Computed values

Bi2ZrSc3 [P-4m2, No. 115] | r2SCAN meta-GGA | calculated band gap Eg 0.00 eV
Ta6NbRh [Amm2] | r2SCAN meta-GGA | mean atoms-in-molecules (AIM) charge on Ta 0.16 e | mean atoms-in-molecules (AIM) charge on Nb 0.37 e | mean atoms-in-molecules (AIM) charge on Rh -1.36 e
MnCsP6O18 [P-1, No. 2] | r²SCAN+U | calculated band gap Eg 1.24 eV
Zn5Cu6Si [Cmmm, No. 65] | r2SCAN meta-GGA | spectral width of the indefinite-permittivity range 0.00 eV | mean interband ε″ (800–2500 nm) 23
NaEuAlH6 [F-43m] | r2SCAN meta-GGA | average Bader volume of Na 9.0 Å³ | average Bader volume of Eu 19.5 Å³ | average Bader volume of Al 4.2 Å³ | average Bader volume of H 10.7 Å³
TiSr2K4P4 [Cc, No. 9] | HSE06 hybrid DFT | calculated min. direct gap 2.20 eV | bandgap calculated with spin–orbit coupling (SOC) 2.14 eV
Ga6PdIrBa2 [R-3m, No. 166] | r2SCAN meta-GGA | per-atom electron population of the occupied Ga(4s) states 1.2 | Ga 4s-band center vs. EF (occupied states) -6.56 eV | per-atom electron population of the occupied Ga(4p) states 2.3 | Ga 4p-band center vs. EF (occupied states) -3.19 eV
ReZrSi2 [Pbam, No. 55] | r2SCAN meta-GGA | formation energy -0.67 eV atom⁻¹
Rb3CaCe2Se6 [C2/m] | r²SCAN+rVV10 | electric field gradient Vzz at Ca 0.79 ×10²¹ V/m² | Ca quadrupolar asymmetry parameter ηQ 0.11 | magnitude of CQ(Ca) 0.784 MHz | frequency of the uppermost Ca NQR line 0.168 MHz
Sn2Rb2Ge2O7 [P-3m1, No. 164] | r2SCAN meta-GGA | mean atoms-in-molecules (AIM) charge on Rb 0.87 e | mean atoms-in-molecules (AIM) charge on Sn 1.34 e | mean atoms-in-molecules (AIM) charge on Ge 2.48 e | mean atoms-in-molecules (AIM) charge on O -1.34 e
TaKS5 [P2_1/c, No. 14] | HSE06 hybrid DFT | calculated min. direct gap 2.50 eV | bandgap calculated with spin–orbit coupling (SOC) 2.42 eV | calculated smallest direct gap including spin–orbit coupling (SOC) 2.49 eV
Bi2La4O [I4/mmm, No. 139] | r²SCAN+rVV10 | formation energy -1.61 eV atom⁻¹
Zn2Au2Ba3As4 [P-3m1, No. 164] | r²SCAN+rVV10 | K0 60 GPa
MoW [Cm, No. 8] | r2SCAN meta-GGA | R(450 nm) 56 % | R(550 nm) 57 % | R(633 nm) 58 % | R(650 nm) 58 %
Sr5Pb3F [I4/mcm] | r2SCAN meta-GGA | shear modulus of elasticity 21.5 GPa | Young's modulus 52.7 GPa | negative ratio of transverse to axial strain 0.22 | density 5.89 g/cm3 | bulk modulus of elasticity 31.6 GPa | AU 0.29
MnCO3 [P2/c, No. 13] | r²SCAN+U | net spin moment 0.00 μB per atom